formula; symmetry; case; theory; separation between the copper atom and each of its 4 nearest antimony atoms [Å]
zinc-blende GaSb; F-43m; Cu on Ga's site, charge -2; DFT-PBEsol; 2.50